Simulation summary

compound  case  method  remark  C_Q(¹⁷O) [MHz]
melt-quenched amorphous InGaZnO4 (quench rate 270 K/ps)  O atom (bonded to 2 In and 1 Ga; 3.74 Å from the defect) at an O vacancy holding one H (charge +1; as H on metal; the missing O was bonded to 1 In and 3 Zn; nearest metals Zn at 1.9 Å, Zn at 2.3 Å, In at 2.6 Å, Zn at 2.9 Å and Ga at 3.2 Å)  HSE06 on r2SCAN geometries  such values missed their lab check; a learned potential made the glass; includes a lasting rearrangement of the glass  4.56